Calculated properties

## Sc₃PdCu₂In₃ (P6̄2m, No. 189)
DFT (r2SCAN) results
imaginary part of the interband dielectric function at 3 eV: 11
imaginary part of the interband dielectric function at 5 eV: 7.9

## Li₃NiCo₂O₆ (C2/m, No. 12)
r2SCAN+U results
mean atoms-in-molecules (AIM) basin volume for Li: 2.8 Å^3
mean atoms-in-molecules (AIM) basin volume for Ni: 7.4 Å^3
mean atoms-in-molecules (AIM) basin volume for Co: 7.0 Å^3
mean atoms-in-molecules (AIM) basin volume for O: 11.2 Å^3

## RbMgMnCl₅ (C2/c, No. 15)
r2SCAN+U+rVV10 results
magnetic moment per atom: 0.00 μ_B/atom

## Ca₃NiIn₃Sn₂ (P6̄2m, No. 189)
DFT (r2SCAN) results
calculated Eg (with SOC): 0.00 eV

## La6Pd2PtN (P21/c)
DFT (r2SCAN) results
EFG Vzz (N): 1.32 ×10²¹ V/m²
nitrogen electric field gradient (EFG) asymmetry parameter: 0.55
magnitude of the N quadrupole coupling constant: 0.652 MHz
frequency of the uppermost N NQR line: 0.578 MHz

## InZrCl₅ (C2/c, No. 15)
r2SCAN+rVV10 results
Bader partial charge averaged over In sites: 0.86 e
Bader partial charge averaged over Zr sites: 2.43 e
Bader partial charge averaged over Cl sites: -0.66 e

## Sr₂Pt₄Ga₃Ge (P4̄m2, No. 115)
DFT (r2SCAN) results
width of the photon-energy range with hyperbolic dispersion: 0.00 eV
absorptive part ε2 of the interband dielectric function averaged from 800 to 2500 nm: 40

## Cu₂NiSn (Pmmn, No. 59)
DFT (r2SCAN) results
Cu 3d partial density of states at the Fermi level per eV per Cu atom: 0.10
Ni 3d partial density of states at the Fermi level per eV per Ni atom: 0.55
Sn 5s partial density of states at the Fermi level per eV per Sn atom: 0.083
Sn 5p partial density of states at the Fermi level per eV per Sn atom: 0.39

## Ti4MoMn5 (P4/mmm)
DFT (r2SCAN) results
volume: 13.4 Å^3/atom

## RhIrSb₆ (C2/m, No. 12)
r2SCAN+rVV10 results
calculated Eg (with SOC): 0.00 eV

## K₂SrUTe₄ (P2/m, No. 10)
r2SCAN+rVV10 results
electron m* (∥ b): 1.6 m₀
electron effective mass me* at 6° from a: 4.0 m₀
electron effective mass in a direction tilted 6 degrees from the perpendicular to the ab plane: 19 m₀

## BaGeN₂ (Cmce, No. 64)
DFT (r2SCAN) results
electron m* (∥ b): 0.28 m₀
me* along a: 0.38 m₀
c-axis electron effective mass: 0.49 m₀

## K₅CuSb₂ (R3̄m, No. 166)
r2SCAN+rVV10 results
volume: 34.9 Å^3/atom

## Hf₂TiNbN (P4/mmm, No. 123)
DFT (r2SCAN) results
resistivity × MFP, worst axis: 13.1 ×10⁻¹⁶ Ω m²

## Sc₆IrAu₅ (Cmmm, No. 65)
DFT (r2SCAN) results
Bader partial charge averaged over Sc sites: 1.66 e
Bader partial charge averaged over Ir sites: -2.03 e
Bader partial charge averaged over Au sites: -1.58 e

## Ba₂Sr₄N₃I₃ (P3̄m1, No. 164)
r2SCAN+rVV10 results
energy offset between the first and second valence bands: 0.00 eV

## Fe3Pd2 (P4/mmm)
DFT (r2SCAN) results
volume scaling exponent of the magnetic moment: 0.37
bulk modulus B: 176 GPa

## AgRhSnS₃ (Cmcm, No. 63)
DFT (r2SCAN) results
Bader partial charge averaged over Ag sites: 0.20 e
Bader partial charge averaged over Rh sites: 0.64 e
Bader partial charge averaged over Sn sites: 1.08 e
Bader partial charge averaged over S sites: -0.64 e

## Sr2PaP3 (C2/m)
r2SCAN+rVV10 results
Bader partial charge averaged over Sr sites: 1.43 e
Bader partial charge averaged over Pa sites: 2.02 e
Bader partial charge averaged over P sites: -1.63 e

## CrCoNiRh (Pmmm, No. 47)
DFT (r2SCAN) results
imaginary part of the interband dielectric function at 3 eV: 18
imaginary part of the interband dielectric function at 5 eV: 5.7

## TlMnSnCl₅ (C2/c, No. 15)
r2SCAN+U+rVV10 shifted to the HSE06 gap results
n(589 nm) nearly ⊥ ab: 1.99
n(589 nm) at 6° from the a axis: 2.00
b-axis refractive index at 589 nm: 2.03

## Sc₆GaSb₂ (P6̄2m, No. 189)
DFT (r2SCAN) results
EFG Vzz (Ga): -7.36 ×10²¹ V/m²
gallium electric field gradient (EFG) asymmetry parameter: 0.00
magnitude of the Ga quadrupole coupling constant: 30.4 MHz
frequency of the uppermost Ga NQR line: 15.2 MHz
EFG Vzz (Sb): 1.40 ×10²¹ V/m²
antimony electric field gradient (EFG) asymmetry parameter: 0.00

## CaPdGa₄ (Cmcm, No. 63)
DFT (r2SCAN) results
EFG Vzz (Ca): 1.86 ×10²¹ V/m²
calcium electric field gradient (EFG) asymmetry parameter: 0.09
magnitude of the Ca quadrupole coupling constant: 1.84 MHz
frequency of the uppermost Ca NQR line: 0.393 MHz
EFG Vzz (Pd): 2.25 ×10²¹ V/m²
palladium electric field gradient (EFG) asymmetry parameter: 0.74

## BaGe₂O₅ (Cmce, No. 64)
r2SCAN shifted to the HSE06 gap results
RI at 589 nm (along a): 1.93
b-axis refractive index at 589 nm: 1.93
n (E ∥ c, λ = 589 nm): 1.90